Formula, Case, Theory, Remark, Shortest bond length O-Hf [Å], Longest bond length O-Hf [Å], Bond length O-Si (to the adsorbate) [Å]
"bare, unpassivated (001) surface of the monoclinic polymorph of HfO₂", "surface O atom (bonded to 2 Hf, and to Si of the adsorbate; 0.1 Å above the adsorbate-free surface's top heavy atom) beside reacted SiHMe3 (split into C3H9Si (on Hf and O) and H (on Hf)), coverage 0.95 per nm²", r²SCAN+rVV10, "the surface is metastable, as it has a lower form; other products may be lower", 2.07, 2.28, 1.68